DFT results

| crystal | symmetry | system | functional | result | measured |
|---|---|---|---|---|---|
| B3 magnesium oxide | - | - | SevenNet-l3i5 (machine-learned potential) | formation enthalpy -2.59 eV atom⁻¹ | MgO (Fm-3m): formation enthalpy = -601.7 kJ/mol, or -3.1181 eV/atom (298.15 K, coarse-grained) |
| Ge2Al2Te5 | P-3m1 | (0001)-plane biaxial strain: -2.4% | rev-vdW-DF2 | strain energy E_s 9.939 meV per atom; average in-plane stress (σ_xx + σ_yy)/2 (tensile > 0) -2.481 GPa | - |